Calculated properties

Mg3Y2Sc intermetallic in P4/mmm; rSCAN; computed Eg 0.00 eV
Sn2TiSrBa2O9 in P-3m1; DFT-PBEsol; computed Eg 2.87 eV
AgHfPd2 intermetallic in P4/mmm; DFT-HSE06; computed Eg 0.00 eV
lanthanum scandium selenide LaScSe2 in R-3m; DFT-HSE06; computed Eg 0.00 eV